Calculated properties

GGA-PBEsol gives a Coᵢ center in zinc-blende gallium(III) phosphide (at the global minimum of its migration energy profile) (remark: a rival form or path lies close; not checked against measurements) an elastic dipole P at charge +1, Fermi level at the valence band maximum, with Pij = P δij (positive for expansion of the host) of 2.2 eV.